Calculated properties

Task: estimate the DFT-r2SCAN result for F6GeTe2Zn3 [C2, No. 5].
Answer: shear elastic modulus 21.6 GPa, Young's modulus 55.7 GPa, Poisson's ratio 0.29, ρ 5.19 g/cm3, B 40.6 GPa and universal elastic anisotropy (AU) 0.90

Task: estimate the DFT-r2SCAN result for B4TbW [Pbam, No. 55].
Answer: shear elastic modulus 208 GPa, Young's modulus 479 GPa, Poisson's ratio 0.15, ρ 10 g/cm3, B 230 GPa and universal elastic anisotropy (AU) 0.04

Task: estimate the DFT-r2SCAN result for Au3K2 [Immm, No. 71].
Answer: shear elastic modulus 16.5 GPa, Young's modulus 43.5 GPa, Poisson's ratio 0.32, ρ 8.24 g/cm3, B 36.4 GPa and universal elastic anisotropy (AU) 2.1

Q: What does DFT-r2SCAN give for YMg3Co [P21/m]?
A: The shear elastic modulus is 17.8 GPa, the Young's modulus is 47.3 GPa, the Poisson's ratio is 0.33, the ρ is 3.42 g/cm3, the B is 44.9 GPa and the universal elastic anisotropy (AU) is 5.0.

Q: What does r²SCAN+U give for Pb8Fe3F24 [P-1]?
A: The shear elastic modulus is 24.8 GPa, the Young's modulus is 63.9 GPa, the Poisson's ratio is 0.29, the ρ is 7.43 g/cm3, the B is 49.0 GPa and the universal elastic anisotropy (AU) is 0.78.

Task: estimate the DFT-r2SCAN result for Ag3(PO4)2 [P1].
Answer: shear elastic modulus 13.9 GPa, Young's modulus 37.9 GPa, Poisson's ratio 0.37, ρ 4.50 g/cm3, B 47.7 GPa and universal elastic anisotropy (AU) 2.0

Q: What does r²SCAN+rVV10 give for BBa3PS7 [Pnma, No. 62]?
A: The shear elastic modulus is 17.8 GPa, the Young's modulus is 45.9 GPa, the Poisson's ratio is 0.29, the ρ is 3.67 g/cm3, the B is 36.7 GPa and the universal elastic anisotropy (AU) is 0.45.

Task: estimate the DFT-r2SCAN result for Ca2CuSi3 [Fmmm, No. 69].
Answer: shear elastic modulus 57.9 GPa, Young's modulus 138 GPa, Poisson's ratio 0.19, ρ 3.12 g/cm3, B 69.1 GPa and universal elastic anisotropy (AU) 0.72